formula, symmetry, method, electron occupation of the 5d subshell per tantalum atom, occupied Ta 5d band center relative to the Fermi level [eV], electron occupation of the 3d subshell per cobalt atom, occupied Co 3d band center relative to the Fermi level [eV], electron occupation of the 3d subshell per nickel atom, occupied Ni 3d band center relative to the Fermi level [eV]
CoIr2NiTa2Zn2, P-4m2, r2SCAN meta-GGA, 4.1, -3.52, 7.8, -2.56, 8.9, -2.20